Simulation summary

Within r2SCAN meta-GGA, Ru5Rh7 (space group R-3m) is found to have a total magnetic moment per atom of 0.00 μ_B/atom.

tapiolite FeTa2O6 was studied in r2SCAN meta-GGA, where its total magnetic moment per atom equals 0.00 μ_B/atom.

Within r2SCAN meta-GGA, Mg3Mn4ScTi4O16 (space group P2/m) is found to have a formation enthalpy of -2.92 eV atom⁻¹.

CaAlGeN3 (space group Cc) was studied in r²SCAN+rVV10, where its bulk modulus equals 167 GPa.

In the lab, SeO2 (selenolite, P42/mbc) shows a density of 4.16 g/cm³ (calculated from X-ray cell). Within r²SCAN+rVV10, SeO2 (space group Pbca) is found to have a mass density of 4.38 g/cm³, an energy relative to competing phases of 48 meV per atom and a cohesive energy Ec of 3.50 eV atom⁻¹.

Within HSE06 hybrid DFT, Cs2TiGeO5 (space group R3) is found to have a calculated Eg^dir of 5.53 eV and a calculated band gap including spin-orbit coupling of 5.39 eV.

Within r²SCAN+rVV10, GeNbSe (space group C2/m) is found to have a total magnetic moment per atom of 0.00 μ_B/atom.

Within r2SCAN meta-GGA, Ir9HgSn8Bi2 (space group P-3m1) is found to have a mass density of 12.84 g/cm³, a cohesive energy Ec of 4.93 eV atom⁻¹ and an electronic density of states at the Fermi level N(EF) of 0.371 per eV per atom.

Within r2SCAN meta-GGA, Th6RuSb2 (space group P-62m) is found to have a shear elastic modulus of 41 GPa and a Young's modulus of 106 GPa.

Ag3AsS4 (space group Pmn21) was studied in r²SCANh, where its calculated E_gap equals 1.56 eV.

Within HSE06 hybrid DFT, GeTeS (space group P21/c) is found to have a calculated Eg^dir of 1.99 eV and a calculated band gap including spin-orbit coupling of 1.76 eV.

Hg3Ga2S6 (space group P21) (ISPIN = 1) was studied in r2SCAN meta-GGA, where its mass density equals 5.92 g/cm³ and its cohesive energy Ec equals 2.73 eV atom⁻¹.

the KHf2SbS6(0001) surface (space group P-31m) was studied in r2SCAN meta-GGA (remark: may be polar), where its E_surf equals 0.40 J m-2.

TaS (space group P-6m2) (compare: mixture) was studied in RPBE against the same mixture relaxed again, where its RPBE reaction energy for formation from the competing phases equals 271 meV per atom.

As measured, Gd2Si2O7 (Pna21) has a density of 5.46 g/cm³ (X-ray density). Within r2SCAN meta-GGA, delta-Gd2Si2O7 (space group Pnma) is found to have a mass density of 5.51 g/cm³, an energy relative to competing phases of -23 meV per atom and a cohesive energy Ec of 6.81 eV atom⁻¹.

Within r2SCAN meta-GGA, V5PtZn2 (space group P-4m2) (remark: the magnetic order is undecided) is found to have a total magnetic moment per atom of 0.05 μ_B/atom.

Within RPBE, the Na2Zr6O6N3(0001) surface (space group P-31m) (slab: large) is found to have a ΔE_H (RPBE) of -0.28 eV.

Within r2SCAN meta-GGA, TaV4S8 (space group Cm) is found to have a bulk modulus of 46 GPa.

Within HSE06+D3, ilmenite MgSnO3 is found to have a cell volume per atom of 11.0 Å³ per atom.

Within r2SCAN meta-GGA, the NaCu3Mn4O12(100) surface (space group Im-3) is found to have an E_surf of 1.36 J m-2.

Fe6Co6Si5Te3 (space group P-6) was studied in r2SCAN meta-GGA, where its bulk modulus equals 95 GPa.

the Zr30In4BCBi18(10-12) surface (space group P31m) was studied in r2SCAN meta-GGA, where its E_surf equals 1.16 J m-2.

Within r²SCAN+rVV10, Na3Ga3SiSe8 (space group P-1) is found to have a total magnetic moment per atom of 0.00 μ_B/atom.

Within the RPA on parting layers (on PBEsol's orbitals, with r²SCAN+rVV10's spacing and relaxation), portlandite Ca(OH)2 is found to have a RPA interlayer binding energy of 16.6 meV/Å^2.